{"formula": "molybdenum", "case": "substitutional Ni dopant (NiMo), on 1 of 32 sublattice sites", "xc": "r2SCAN", "remark": "doubtful", "ΔE_sub [eV]": 0.94}
{"formula": "orthorhombic Mg2Hg", "sg": "Pnma, No. 62", "case": "Sn-for-Hg substitution (SnHg), on 1 of 8 sublattice sites", "xc": "LDA", "remark": "doubtful: it includes the strain energy of another functional's geometry", "ΔE_sub [eV]": 0.78}
{"formula": "RuCuAl4", "sg": "P4/nmm", "case": "Pt substituting for Ru, 1 in 4", "xc": "PBE", "ΔE_sub [eV]": -1.69}
{"formula": "trigonal ordered MoS0.5Te1.5", "sg": "P3m1, No. 156", "case": "As-for-Te substitution (AsTe) (site 2 of 3), on 1 of 12 sublattice sites", "xc": "vdW-DF2", "remark": "doubtful: it includes the strain energy of another functional's geometry", "ΔE_sub [eV]": 0.59}
{"formula": "monoclinic ordered W0.5Mo0.5Te2", "sg": "P2_1/m, No. 11", "case": "Ta-for-W substitution (TaW), on 1 of 4 sublattice sites", "xc": "PBE", "remark": "doubtful: it includes the strain energy of another functional's geometry", "ΔE_sub [eV]": -0.87}
{"formula": "CdZnTe2", "sg": "P3m1", "case": "In substituting for Cd (site 3 of 3), 1 in 9", "xc": "PBEsol", "ΔE_sub [eV]": 0.99}
{"formula": "monoclinic ordered Ga0.875Al0.125N", "sg": "Cm, No. 8", "case": "Si-for-N substitution (SiN) (site 2 of 6), on 1 of 24 sublattice sites", "xc": "r2SCAN+D3(BJ)", "remark": "doubtful: it includes the strain energy of another functional's geometry", "ΔE_sub [eV]": 6.18}
{"formula": "monoclinic TiSiC2", "sg": "Cm, No. 8", "case": "P-for-C substitution (PC) (site 3 of 10), on 1 of 20 sublattice sites", "xc": "r2SCAN+D3(BJ)", "remark": "doubtful: it includes the strain energy of another functional's geometry", "ΔE_sub [eV]": 1.54}
{"formula": "rhombohedral In7PAs6", "sg": "R3, No. 146", "case": "Zn-for-In substitution (ZnIn) (site 1 of 3), on 1 of 14 sublattice sites", "xc": "vdW-DF-cx", "remark": "doubtful: it includes the strain energy of another functional's geometry", "ΔE_sub [eV]": 0.53}
{"formula": "monoclinic Al7PAs6", "sg": "Cm, No. 8", "case": "Ge-for-Al substitution (GeAl) (site 1 of 4), on 1 of 14 sublattice sites", "xc": "MACE-MPA-0+D3(BJ) (machine-learned potential)", "ΔE_sub [eV]": 1.24}
{"formula": "rhombohedral CdSnF6", "sg": "R-3, No. 148", "case": "In-for-Cd substitution (InCd), on 1 of 4 sublattice sites", "xc": "r2SCAN", "ΔE_sub [eV]": 0.58}
{"formula": "K3SbTe4", "sg": "I-43m", "case": "As substituting for Te, 1 in 16", "xc": "PBEsol", "ΔE_sub [eV]": 1.63}
{"formula": "tetragonal Si5C", "sg": "I-4m2, No. 119", "case": "P-for-Si substitution (PSi) (site 2 of 3), on 1 of 45 sublattice sites", "xc": "PBEsol", "ΔE_sub [eV]": -0.35}
{"formula": "trigonal CSi3", "sg": "P3m1, No. 156", "case": "As-for-Si substitution (AsSi) (next to 1 C), on 1 of 27 sublattice sites", "xc": "SevenNet-0 (machine-learned potential)", "ΔE_sub [eV]": 0.21}
{"formula": "hexagonal molybdenum mononitride", "sg": "P6_3/mmc, No. 194", "case": "W-for-Mo substitution (WMo) (site 2 of 2), on 1 of 16 sublattice sites", "xc": "PBE", "ΔE_sub [eV]": 0.54}
{"formula": "monoclinic ordered Sb2Se0.5S2.5", "sg": "P2_1/m, No. 11", "case": "As-for-Se substitution (AsSe), on 1 of 4 sublattice sites", "xc": "PBE+D3", "remark": "doubtful: it includes the strain energy of another functional's geometry", "ΔE_sub [eV]": 1.41}
{"formula": "tungsten diselenide", "case": "vanadium-for-W substitution in a sheet, on 1 of 12 sublattice sites", "xc": "PBEsol", "ΔE_sub [eV]": -0.20}
{"formula": "BeGeAs2", "sg": "R3m", "case": "Si substituting for Ge, 1 in 7", "xc": "PBE", "ΔE_sub [eV]": -0.10}
{"formula": "beta-InSe", "sg": "P63/mmc", "case": "S substituting for Se, 1 in 16", "xc": "PBE+D3(BJ)", "ΔE_sub [eV]": -0.22}
{"formula": "monoclinic Ta5NbN6", "sg": "Cm, No. 8", "case": "Zr-for-Ta substitution (ZrTa) (site 4 of 4), on 1 of 10 sublattice sites", "xc": "PBE", "remark": "doubtful: it includes the strain energy of another functional's geometry", "ΔE_sub [eV]": -1.24}
{"formula": "tetragonal Mg2PdAg", "sg": "P4/mmm, No. 123", "case": "Li-for-Ag substitution (LiAg), on 1 of 8 sublattice sites", "xc": "vdW-DF2", "remark": "doubtful: it includes the strain energy of another functional's geometry", "ΔE_sub [eV]": 0.19}
{"formula": "orthorhombic TiTaNbAl9", "sg": "Fmm2, No. 42", "case": "Ga-for-Al substitution (GaAl) (next to 8 Al, 1 Nb, 1 Ta and 2 Ti), on 1 of 27 sublattice sites", "xc": "PBE", "ΔE_sub [eV]": 0.02}
{"formula": "Ti4Nb3Al9", "sg": "P4/mmm", "case": "Mn substituting for Ti (site 2 of 3), 1 in 8", "xc": "PET-OMat-S (machine-learned potential)", "ΔE_sub [eV]": 0.69}
{"formula": "Al3NPAs", "sg": "P3m1", "case": "Te substituting for P, 1 in 4", "xc": "LDA", "remark": "doubtful: it includes the strain energy of another functional's geometry", "ΔE_sub [eV]": 1.46}
{"formula": "InGaAl2N4", "sg": "P-42m", "case": "Zn substituting for Al, 1 in 8", "xc": "PET-OMat-S (machine-learned potential)", "ΔE_sub [eV]": 3.54}
{"formula": "Si2N2O", "sg": "Cmc21", "case": "S substituting for N, 1 in 12", "xc": "MACE-MPA-0 (machine-learned potential)", "ΔE_sub [eV]": 3.44}
{"formula": "cubic rubidium auride", "sg": "Pm-3m, No. 221", "case": "Hg-for-Au substitution (HgAu), on 1 of 16 sublattice sites", "xc": "r2SCAN", "remark": "doubtful", "ΔE_sub [eV]": -0.02}
{"formula": "WMoSe4", "sg": "P-6m2", "case": "Bi substituting for Mo, under +2.4% of biaxial strain in the (0001) plane, 1 in 4", "xc": "PET-OMat-S+D3(BJ) (machine-learned potential)", "ΔE_sub [eV]": 4.36}
{"formula": "monoclinic ordered Si0.5Ge0.5", "sg": "P2_1, No. 4", "case": "B-for-Si substitution (BSi) (site 7 of 8), on 1 of 16 sublattice sites", "xc": "MACE-MPA-0 (machine-learned potential)", "ΔE_sub [eV]": 0.98}
{"formula": "tetragonal ordered NaMnP0.5As0.5", "sg": "P4mm, No. 99", "case": "Sb-for-P substitution (SbP), on 1 of 4 sublattice sites", "xc": "PET-OMat-S (machine-learned potential)", "ΔE_sub [eV]": 1.31}
{"formula": "cubic GeC7", "sg": "P-43m, No. 215", "case": "P-for-Ge substitution (PGe), on 1 of 8 sublattice sites", "xc": "LDA", "remark": "doubtful", "ΔE_sub [eV]": -0.71}
{"formula": "rhombohedral IrCuAl4", "sg": "R-3m, No. 166", "case": "Pt-for-Ir substitution (PtIr), on 1 of 4 sublattice sites", "xc": "r2SCAN", "ΔE_sub [eV]": -0.53}